Crystal & Symmetry & Theory & Remark & Result \\
\hline
GaUBr6 & C2/m, monoclinic & r2SCAN+rVV10 shifted to the HSE06 gap & - & long-wavelength refractive index 2.34; clamped-ion dielectric permittivity ε(∞) 5.49; real part of the complex refractive index at 589 nm 1.90; long-wavelength Δn 0.490; birefringence Δn at 589 nm 1.062; photon energy at which the direct absorption coefficient reaches 1 μm⁻¹ 1.56 eV \\
VFe2Rh3 & Cmmm, orthorhombic & r2SCAN & - & saturation magnetic polarisation Js 0.96 T; spin polarization ratio at the Fermi level -43 % \\
Mg5Pd4Al4 & I4/m & r2SCAN & - & elastic stiffness constant C16 3.4 GPa \\
Sc4TiAs5 & I4/m & r2SCAN & metallic, and in good metals electrons carry most of the heat & Pugh ratio (K/G) 1.52; longitudinal sound velocity vL 6.02 km/s; sound velocity vT (shear mode) 3.56 km/s; average sound velocity 3.95 km/s; ΘD 435 K; glass limit of κ_lat 1.0 W m⁻¹ K⁻¹ \\
Yb2FeS4 thiospinel & - & r2SCAN & - & Bader volume averaged over Yb sites 14.7 Å³; Bader volume averaged over Fe sites 12.9 Å³; Bader volume averaged over S sites 29.2 Å³ \\
double perovskite Ba2ErSbO6 & - & r2SCAN shifted to the HSE06 gap & 4f levels left out & long-wavelength refractive index 1.93; clamped-ion dielectric permittivity ε(∞) 3.73; real part of the complex refractive index at 589 nm 1.96; Abbe number Vd 47; photon energy at which the direct absorption coefficient reaches 1 μm⁻¹ 6.09 eV; theoretical blueshift of the absorption onset from the bandgap 0.53 eV \\
NiPd2Pt5 & I4/mmm & r2SCAN & - & enthalpy of formation -0.08 eV/atom \\
CuFe3(PO4)4 & Pm, monoclinic & HSE06 & - & theoretical electronic band gap 1.43 eV \\
Ca2SiB2O7 & P-421m & GW (G0W0 from r2SCAN) & - & theoretical electronic band gap 9.08 eV \\
Ge2IBr3 & C2/m, monoclinic & r2SCAN+rVV10 & - & electric field gradient Vzz at I -17.7 ×10²¹ V/m²; asymmetry parameter η of the I EFG tensor 0.08; unsigned quadrupole coupling constant (QCC) of I 294 MHz; highest NQR transition frequency for I 88.0 MHz \\
Rb3Bi2PuTe6 & C2/m, monoclinic & r2SCAN+rVV10 & - & electron DOS mass mde 12 mₑ; conduction band effective density of states Nc at room temperature 9.9e+20 cm^-3; energy offset of the next same-spin conduction band 0.00 eV; density-of-states mass md* for holes 18 mₑ; 300 K effective density of valence-band states NV 1.8e+21 cm^-3; splitting between the top valence band and the next same-spin band 0.12 eV \\
HgCd3Te4 & P-4m2, tetragonal & r2SCAN+rVV10 & - & in-plane (ab) hole effective mass 0.55 mₑ; hole effective mass along the c axis 0.59 mₑ \\
Rb3TeS2 & P-62m, hexagonal & r2SCAN+rVV10 & - & first-neighbor distance r(S–S) 2.15 Å; first-neighbor distance r(Te–Te) 2.77 Å; nearest-neighbour Rb–S distance 3.24 Å \\
AlB2-type LuB2 & P6/mmm, hexagonal & r2SCAN & - & unscreened free-carrier plasma energy ħω_p 5.84 eV; smallest principal Drude plasma energy ħω_p 5.68 eV; lowest plasmon excitation energy 19.54 eV; interband absorption onset energy 1.27 eV; solar absorptance of an opaque sample 49 %; visible transmittance T_vis at a film thickness of 10 nm 46 % \\
Y2ZnO4 & C2/m, monoclinic & HSE06 & - & theoretical minimum direct band gap 4.63 eV; theoretical fundamental gap including spin–orbit effects 4.62 eV \\
Ba3Fe2O7 & I4/mmm, tetragonal & r2SCAN+U & - & site-projected magnetic moment of Fe 3.52 μB \\
FeV3O8 & Cm, monoclinic & r2SCAN+U shifted to the HSE06 gap & - & refractive index along the c axis at 589 nm 2.75; refractive index at 589 nm for light polarized at 4° to b 3.07; refractive index nearly perpendicular to (100) at a wavelength of 589 nm 3.29 \\
Ru2NbIn & Fm-3m, cubic & r2SCAN & - & enthalpy of formation -0.37 eV/atom \\
Rb2LaScSe4 & P2/m & r2SCAN+rVV10 & - & enthalpy of formation -1.94 eV/atom \\
ScNbB3 & Cmcm, orthorhombic & r2SCAN & - & average interband ε₂ between 800 and 2500 nm 19 \\
FeV2O4 & I41/a & r2SCAN+U & - & elastic stiffness constant C11 273 GPa; elastic stiffness constant C12 119 GPa; elastic stiffness constant C13 154 GPa; elastic stiffness constant C33 251 GPa; elastic stiffness constant C44 72.1 GPa; elastic stiffness constant C66 32.5 GPa \\
Rb2InTiCl6 & P2_1/c, monoclinic & r2SCAN+U+rVV10 & - & enthalpy of formation -1.87 eV/atom \\
Sr2Pd4PtSn3 & P-4m2, tetragonal & r2SCAN & - & density of states at the Fermi energy 0.52 per eV per atom \\
Rb3KBr4 & Pm-3m, cubic & r2SCAN+rVV10 & - & enthalpy of formation -1.98 eV/atom \\
RuIrO4 & I4_1md, tetragonal & r2SCAN & - & Pugh ratio (K/G) 2.58; longitudinal sound velocity vL 6.76 km/s; sound velocity vT (shear mode) 3.41 km/s; average sound velocity 3.83 km/s; ΘD 520 K; glass limit of κ_lat 1.6 W m⁻¹ K⁻¹ \\
Hf6Al7 & R-3m & r2SCAN & - & 5d orbital population per Hf atom (occupied states) 3.1; DOS-weighted average of E − EF over occupied Hf 5d states -1.73 eV; 3p orbital population per Al atom (occupied states) 2.3; DOS-weighted average of E − EF over occupied Al 3p states -3.58 eV \\
Cu3TiS4 & I-42m & r2SCAN & - & cell volume per atom 18.4 A^3/atom \\
Cs3Sr(AsO4)2 & C2/m, monoclinic & r2SCAN & - & electron effective mass 5.10 mₑ \\
CaAg3Sb2 & Immm, orthorhombic & r2SCAN & - & 4d orbital population per Ag atom (occupied states) 9.9; DOS-weighted average of E − EF over occupied Ag 4d states -5.40 eV; 5s orbital population per Sb atom (occupied states) 1.8; DOS-weighted average of E − EF over occupied Sb 5s states -10.03 eV; 5p orbital population per Sb atom (occupied states) 4.2; DOS-weighted average of E − EF over occupied Sb 5p states -3.41 eV \\
Ni4Pt3 & R3 & r2SCAN & - & saturation magnetic polarisation Js 0.58 T; spin polarization ratio at the Fermi level -74 % \\
SrAlAs & Pnma, orthorhombic & r2SCAN+rVV10 & - & elastic stiffness constant C44 31.7 GPa; elastic stiffness constant C55 36.2 GPa; elastic stiffness constant C66 41.6 GPa \\
Sr4Pt3Zn & Pmm2, orthorhombic & r2SCAN & - & average interband ε₂ between 800 and 2500 nm 18 \\